Computed values

* non-crystalline In–Ga–Zn oxide with [In]:[Ga]:[Zn] = 2:1:3, In atom (bonded to 6 O; 3.04 Å from the defect) at an O vacancy holding two H (charge 0; as two H on metals; the missing O was bonded to 1 In and 2 Zn; nearest metals Zn at 2.2 Å, In at 2.2 Å, Zn at 2.4 Å, In at 2.9 Å and Zn at 3.2 Å): DFT-r2SCAN (remark: such values missed their lab check, which had only other elements; a learned potential made the glass) quadrupole coupling C_Q of ¹¹⁵In -247 MHz, field-gradient asymmetry η 0.24
* a-InGaZnO₄ obtained at a quenching rate of 270 K ps⁻¹, In atom (bonded to 4 O and 1 H; to 6 O without the defect; 1.93 Å from the defect) at interstitial H (charge -1; as H on metal; nearest metals In at 1.9 Å, In at 1.9 Å, Zn at 2.9 Å, Ga at 3.1 Å and Zn at 3.7 Å): LAK on r2SCAN geometries (remark: such values missed their lab check, which had only other elements; a learned potential made the glass; usually not the lowest form at this charge; the sign means little, as η is near 1) quadrupole coupling C_Q of ¹¹⁵In -225 MHz
* amorphous In2O3, In atom (with a share of the trapped electrons; neighbours O at 2.07, 2.13 and 2.32 Å; nearest metal In at 2.99 Å; 2.37 Å from the defect) at an O vacancy holding one H (charge -1; as H on metal; the missing O was bonded to 3 In; nearest metals In at 2.1 Å, In at 2.4 Å, In at 2.5 Å, In at 3.2 Å and In at 3.6 Å): HSE06 on r2SCAN geometries (remark: such values missed their lab check, which had only other elements; a learned potential made the glass; it may ionize in a larger cell; metals trap two of the electrons, and in HSE06 such forms are almost never as stable as charge +1; includes a lasting rearrangement of the glass) quadrupole coupling C_Q of ¹¹⁵In -405 MHz, field-gradient asymmetry η 0.61
* non-crystalline In–Ga–Zn oxide with [In]:[Ga]:[Zn] = 2:1:1, In atom (bonded to 6 O at 2.03 to 2.40 Å), quenched sample no. 4, free of defects: LAK on r2SCAN geometries (remark: such values missed their lab check, which had only other elements; a learned potential made the glass) quadrupole coupling C_Q of ¹¹⁵In 302 MHz
* amorphous In-Ga-Zn oxide (In:Ga:Zn = 5:1:3), In atom (bonded to 6 O at 2.12 to 2.51 Å), defect-free, quenched sample 2: LAK on r2SCAN geometries (remark: such values missed their lab check, which had only other elements; a learned potential made the glass) quadrupole coupling C_Q of ¹¹⁵In -103 MHz
* non-crystalline In–Ga–Zn oxide with [In]:[Ga]:[Zn] = 4:1:1, In atom (bonded to 5 O; 3.55 Å from the defect) at interstitial H (charge -1; as a hydroxyl; nearest metals Zn at 2.5 Å, In at 2.8 Å, In at 2.8 Å, Ga at 3.0 Å and Ga at 3.1 Å): DFT-r2SCAN (remark: such values missed their lab check, which had only other elements; a learned potential made the glass; it may ionize in a larger cell; metals trap two of the electrons, and in HSE06 such forms are almost never as stable as charge +1) quadrupole coupling C_Q of ¹¹⁵In -234 MHz, field-gradient asymmetry η 0.50
* In-Zn-O in the amorphous phase (In:Zn at. ratio 1:1), In atom (bonded to 5 O at 2.07 to 2.32 Å), quenched sample no. 3, free of defects: r2SCAN with semicore states (remark: such values missed their lab check, which had only other elements; a learned potential made the glass) quadrupole coupling C_Q of ¹¹⁵In 193 MHz
* non-crystalline In–Ga–Zn oxide with [In]:[Ga]:[Zn] = 3:1:2, In atom (bonded to 5 O and 1 H; to 5 O without the defect; 2.22 Å from the defect) at an O vacancy holding two H (charge +2; as one H on metal and a hydroxyl; the missing O was bonded to 4 In; nearest metals In at 2.0 Å, In at 2.2 Å, In at 2.3 Å, In at 2.5 Å and Ga at 3.5 Å): HSE06 on r2SCAN geometries (remark: such values missed their lab check, which had only other elements; a learned potential made the glass; includes a lasting rearrangement of the glass) quadrupole coupling C_Q of ¹¹⁵In 227 MHz
* In-Ga-O in the amorphous phase (In:Ga at. ratio 3:1), In atom (bonded to 6 O at 2.07 to 2.27 Å), quenched sample no. 4, free of defects: LAK on r2SCAN geometries (remark: such values missed their lab check, which had only other elements; a learned potential made the glass) quadrupole coupling C_Q of ¹¹⁵In -214 MHz
* non-crystalline In–Ga–Zn oxide with [In]:[Ga]:[Zn] = 10:1:1, In atom (bonded to 5 O at 2.04 to 2.43 Å), quenched sample no. 4, free of defects: HSE06 on r2SCAN geometries (remark: such values missed their lab check, which had only other elements; a learned potential made the glass) quadrupole coupling C_Q of ¹¹⁵In 250 MHz
* amorphous In-Ga-Zn oxide (In:Ga:Zn = 1:2:1), In atom (bonded to 5 O at 2.07 to 2.22 Å), defect-free, quenched sample 1: HSE06 on r2SCAN geometries (remark: such values missed their lab check, which had only other elements; a learned potential made the glass) quadrupole coupling C_Q of ¹¹⁵In 166 MHz
* non-crystalline In–Ga–Zn oxide with [In]:[Ga]:[Zn] = 5:1:6, In atom (bonded to 4 O; 3.43 Å from the defect) at an O vacancy holding one H (charge -1; as H on metal; the missing O was bonded to 2 In and 2 Zn; nearest metals Zn at 1.8 Å, In at 2.0 Å, Zn at 2.3 Å, In at 2.7 Å and In at 3.7 Å): LAK on r2SCAN geometries (remark: such values missed their lab check, which had only other elements; a learned potential made the glass; it may ionize in a larger cell; metals trap two of the electrons, and in HSE06 such forms are almost never as stable as charge +1; the sign means little, as η is near 1) quadrupole coupling C_Q of ¹¹⁵In -222 MHz